DFT results

PET-OMat-S (machine-learned potential) predicts that LaIrSi in P4/nmm (remark: without LO-TO splitting) has a highest-frequency Γ mode without LO–TO splitting of 372 cm^-1.